Mn solute diffusion in the bcc Mo lattice by PBEsol (remark: the same calculation in r2SCAN missed its lab check) => energy of substitutional Mn above the most favourable Mn configuration there 0.00 eV, energy of the Mn–vacancy pair on the Mo lattice sites above the Mn ground-state configuration there 2.95 eV